Calculations on a neutral Pt monovacancy in B33 HfPt (Hf-rich case, periodic cell with 24 atoms) with optB88-vdW (remark: doubtful: it includes the strain energy of another functional's geometry) yield an E_form of 1.33 eV.
Calculations on a neutral Ga-on-P antisite in Ga4N2PSb in Pmm2 (32-atom cell, from the pure elements) with r²SCAN yield an E_form of 1.44 eV.
With r²SCAN+rVV10, we obtain for the neutral Ni self-interstitial in Hf-Ni-Cu-Al compound Hf₂Ni₃CuAl₂ in P3m1 (32-site supercell, all Δμ = 0 relative to the elemental phases) (remark: doubtful: it includes the strain energy of another functional's geometry) an E_form of 0.12 eV.
With GGA-PBEsol, we obtain for a neutral Y monovacancy in BaYSe₂F in P4/mmm (30-site supercell, all Δμ = 0 relative to the elemental phases) an E_form of 8.49 eV.
Calculations on a neutral Cr monovacancy in Cr-Mn-Al compound CrMn₂Al in P4/mmm (32-site supercell, all Δμ = 0 relative to the elemental phases) with r²SCAN (remark: doubtful) yield an E_form of 1.05 eV.
With r²SCAN+D3(BJ), we obtain for a neutral Sn monovacancy in Li-Zr-Rh-Sn compound LiZrRhSn in F4̄3m (32-site supercell, all Δμ = 0 relative to the elemental phases) an E_form of 5.24 eV.
Calculations on a neutral Hf interstitial in BaHfS3 in Cmcm (30-atom cell, from the pure elements) with GGA-PBEsol yield an E_form of -0.58 eV.
Calculations on neutral H at an interstitial site in K₂IrF₆ (potassium hexafluoroiridate(IV)) in P3̄m1 (27-site supercell, all Δμ = 0 relative to the elemental phases) with GAM (remark: doubtful: it includes the strain energy of another functional's geometry) yield an E_form of -0.40 eV.
Calculations on a neutral P-on-C antisite defect in Ta₄InC₂P in P6̄m2 (32-site supercell, all Δμ = 0 relative to the elemental phases) with r²SCAN yield an E_form of 1.66 eV.
Calculations on a neutral Cu vacancy (next to 9 Cu and 3 Rh) in RhCu5 in R32 (24-atom cell, Cu-rich) with HSE (remark: doubtful: it includes the strain energy of another functional's geometry) yield an E_form of 1.26 eV.
With r²SCAN, we obtain for a neutral Al monovacancy (site 3 of 3) in indium aluminum arsenide In₅Al₃As₈ in Pm (32-site supercell, all Δμ = 0 relative to the elemental phases) (remark: doubtful: it includes the strain energy of another functional's geometry) an E_form of 4.21 eV.
With r²SCAN, we obtain for a neutral As monovacancy in Sc₃CAs in Cmcm (30-site supercell, all Δμ = 0 relative to the elemental phases) an E_form of 4.08 eV.